According to OFR2, O5Os4 [Cmcm, No. 63] has a density of states within about 0.4 eV of the Fermi level of 0.599 states/eV per atom. At the DFT (PBEsol) level, BPt4Si [C2/m, No. 12] shows an energy of formation of -0.49 eV per atom. According to DFT (PBEsol), F6NiRu [P312, No. 149] (-3% uniaxial strain along [1-100]) has a volume of 11.3 Å³ per atom. At the PET-OMat-S (machine-learned potential) level, Cr3Nb5 [P4/mmm, No. 123] shows a bulk modulus of 190 GPa. At the WC level, CrTi2Zn [P4/mmm, No. 123] shows a calculated band gap of 0.00 eV. According to MACE-MPA-0 (machine-learned potential), Cu12FeIn3 [P4/mmm, No. 123] has a lowest optical phonon at the zone centre (negative if imaginary) of 54.83 cm⁻¹. At the HSE06 hybrid DFT level, BaCaHgP2 [P1, No. 1] (P1 order with 64% unlike pairs) (remark: doubtful: it includes the strain energy of another functional's geometry) shows an energy relative to the Cmc21 order of 72.80 meV/atom. According to r2SCAN meta-GGA, FeLa2ScSe6 [Fm-3m, No. 225] (at 1 GPa) has a density of states within about 0.2 eV of the Fermi level of 0.545 states/eV per atom, a spin polarisation near the Fermi level of -89.32 % and a largest spin moment on one atom of 0.974 μB.